First-principles data

At the HSE06 level, MgZn4S3Te2 in R3m shows a conduction-band effective mass of 0.19 m0.
According to r²SCAN+D3(BJ)-ATM, BiAsS3 in Pmn21, orthorhombic (remark: doubtful) has a conduction-band effective mass of 0.60 m0.
At the r²SCAN+SOC level, CsRbThSnS4 in P2/m shows a conduction-band effective mass of 0.74 m0.
At the MS1 level, SrLaAuS3 in Cmcm shows a conduction-band effective mass of 0.31 m0.
At the PBEsol level, SnCaK2O4 in P2/m, monoclinic shows a conduction-band effective mass of 0.34 m0.
According to PBEsol, InZn3LuO6 in R3m, rhombohedral has a conduction-band effective mass of 0.19 m0.
At the WC level, Cu2MgSiS2TeSe in P1, triclinic shows a conduction-band effective mass of 0.18 m0.
According to HSE06, La4Se5S in P-1, triclinic has a conduction-band effective mass of 0.56 m0.
According to TASK, NbCs3O4 in Imm2, orthorhombic has a conduction-band effective mass of 0.68 m0.
At the PBEsol level, NiSr2BaS2O2 in P1, triclinic (remark: doubtful: the gap is so narrow that the bands may be inverted) shows a conduction-band effective mass of 2.41 m0.
At the r²SCAN level, Ag3Li3Sb2O8 in R3, rhombohedral shows a conduction-band effective mass of 0.36 m0.
According to TPSS, CsN3 in R-3m, rhombohedral has a conduction-band effective mass of 0.85 m0.
At the PBEsol level, AlZn2AgS3O in Cm, monoclinic shows a conduction-band effective mass of 0.19 m0.
At the r²SCAN+rVV10 level, Mo2WSTe3Se2 in Cm, monoclinic (remark: doubtful) shows a conduction-band effective mass of 0.63 m0.
According to r²SCAN, AlGa3N3P in R3m, rhombohedral has a conduction-band effective mass of 0.19 m0.
At the LDA level, RhAuO2 in P63/mmc, hexagonal shows a conduction-band effective mass of 0.53 m0.
At the r²SCAN level, MgRbCsSe2 in I-4m2, tetragonal shows a conduction-band effective mass of 0.27 m0.
According to r²SCAN, BaSr4Te5 in I4/mmm, tetragonal has a conduction-band effective mass of 0.38 m0.
According to optB86b-vdW, ScK2SbTe2S2 in P2/m, monoclinic has a conduction-band effective mass of 0.39 m0.
At the mBJ level, BiCsS2 in R3m, rhombohedral shows a conduction-band effective mass of 0.33 m0.
At the PBEsol level, AlKS2 in I-42d, tetragonal shows a conduction-band effective mass of 0.31 m0.
At the TASK level, Sr3BN3 in P4/mmm, tetragonal shows a conduction-band effective mass of 0.40 m0.
At the LDA level, VGaO4 in Cmcm, orthorhombic shows a conduction-band effective mass of 2.86 m0.
According to HSE06, Ag2SiS2Te in Imm2 (remark: doubtful) has a conduction-band effective mass of 0.19 m0.
At the r²SCAN level, Al3Sc5N8 in Immm, orthorhombic shows a conduction-band effective mass of 0.32 m0.
According to MVS, CdGePBi in I212121 (remark: doubtful: the gap is so narrow that the bands may be inverted) has a conduction-band effective mass of 0.04 m0.
According to r²SCAN, CdBa4Te5 in I4/mmm, tetragonal has a conduction-band effective mass of 0.32 m0.
According to r²SCAN, Ge5Si7 in P3m1, trigonal has a conduction-band effective mass of 0.27 m0.
According to PBEsol, Na2FrAsSe4 in I-42m, tetragonal has a conduction-band effective mass of 0.73 m0.
At the PBEsol+D3(BJ) level, Al2MgSe4 in P-42m, tetragonal shows a conduction-band effective mass of 0.25 m0.
At the rVV10 level, Sn3S2Se4 in P3m1 (remark: doubtful) shows a conduction-band effective mass of 0.29 m0.
According to MS2, PtK2F4 in P4/mmm, tetragonal (remark: doubtful) has a conduction-band effective mass of 2.01 m0.